formula  symmetry  theory  remark  result
NiAg4Al5  P4/mmm  PET-OMat-S (machine-learned potential)  doubtful: the cell is unstable against strain in DFT  polycrystalline shear modulus in the Voigt-Reuss-Hill approximation 11.78 GPa; E_VRH 33.92 GPa; C11 129.3 GPa; C12 88.59 GPa; C13 81.37 GPa; C33 101.0 GPa
orthorhombic Ga₄NP₂Bi  Pmm2, no. 25  PET-OMat-S (machine-learned potential)  -  polycrystalline shear modulus in the Voigt-Reuss-Hill approximation 24.83 GPa; E_VRH 66.35 GPa; polycrystalline Poisson's ratio ν (Hill average) 0.336; polycrystalline longitudinal sound velocity 4.236 km/s; transverse acoustic velocity vT in polycrystalline form 2.105 km/s; θD from elastic constants 255.4 K
tetragonal ordered Sn₀.₁₂₅Ge₀.₁₂₅Si₀.₇₅  P4̄2m, no. 111  PET-OMAD-S (machine-learned potential)  -  polycrystalline shear modulus in the Voigt-Reuss-Hill approximation 41.43 GPa; E_VRH 105.3 GPa; C11 116.0 GPa; C12 58.26 GPa; C13 56.53 GPa; C33 115.9 GPa
hR24-WB₃  -  PET-MAD-S 1.6 (machine-learned potential)  -  polycrystalline shear modulus in the Voigt-Reuss-Hill approximation 236.1 GPa; E_VRH 560.1 GPa; C11 653.1 GPa; C12 151.6 GPa; C13 149.5 GPa; C33 491.8 GPa
cubic CdYAuGa  F4̄3m, no. 216  PBEsol  -  polycrystalline shear modulus in the Voigt-Reuss-Hill approximation 25.19 GPa; E_VRH 69.08 GPa; C11 108.1 GPa; C12 80.35 GPa; C44 37.48 GPa; polycrystalline Poisson's ratio ν (Hill average) 0.371
AgCu2Pt  I-4m2  EAM (force field)  -  polycrystalline shear modulus in the Voigt-Reuss-Hill approximation 42.22 GPa; E_VRH 115.0 GPa; C11 158.3 GPa; C12 123.4 GPa; C13 126.5 GPa; C33 180.9 GPa
tetragonal ordered Mg₀.₂Cd₀.₈Te  I4̄, no. 82  PET-OMAD-S+D3(BJ) (machine-learned potential)  -  polycrystalline shear modulus in the Voigt-Reuss-Hill approximation 11.67 GPa; E_VRH 32.16 GPa; C11 56.08 GPa; C12 35.73 GPa; C13 39.31 GPa; C33 52.19 GPa
tetragonal Ta₂Nb₂Co₄SiGe₃  I4̄2m, no. 121  PET-OMat-S (machine-learned potential)  -  polycrystalline shear modulus in the Voigt-Reuss-Hill approximation 93.73 GPa; E_VRH 241.1 GPa; maximum phonon frequency at Γ (simulation cell) 335.6 cm-1; formation energy referenced to the P4̄m2 phases of TaNbCo₂Si₂ and TaNbCo₂Ge₂ -0.952 meV atom⁻¹; polycrystalline Poisson's ratio ν (Hill average) 0.286; polycrystalline longitudinal sound velocity 5.814 km/s
orthorhombic K₂Li₄AsSb  Pmm2, no. 25  PET-MAD-S 1.6 (machine-learned potential)  -  polycrystalline shear modulus in the Voigt-Reuss-Hill approximation 14.82 GPa; E_VRH 35.99 GPa; polycrystalline Poisson's ratio ν (Hill average) 0.214; polycrystalline longitudinal sound velocity 4.034 km/s; transverse acoustic velocity vT in polycrystalline form 2.433 km/s; θD from elastic constants 273.6 K
tetragonal Zr₃TiCo₄Si₄  I4mm, no. 107  SevenNet-0 (machine-learned potential)  -  polycrystalline shear modulus in the Voigt-Reuss-Hill approximation 45.58 GPa; E_VRH 124.6 GPa; maximum phonon frequency at Γ (simulation cell) 380.2 cm-1; formation energy referenced to the P4/nmm phases of ZrCoSi and TiCoSi 9.508 meV atom⁻¹; polycrystalline Poisson's ratio ν (Hill average) 0.366; polycrystalline longitudinal sound velocity 5.848 km/s
Mo4GaGeC2  P-6m2  PET-OMat-S (machine-learned potential)  -  polycrystalline shear modulus in the Voigt-Reuss-Hill approximation 79.11 GPa; E_VRH 208.9 GPa; C11 271.1 GPa; C12 125.9 GPa; C13 170.3 GPa; C33 276.7 GPa
monoclinic ordered Sn₀.₅Ge₀.₅Se₂  C2/m, no. 12  optB88-vdW  -  polycrystalline shear modulus in the Voigt-Reuss-Hill approximation 15.24 GPa; E_VRH 39.49 GPa; polycrystalline Poisson's ratio ν (Hill average) 0.296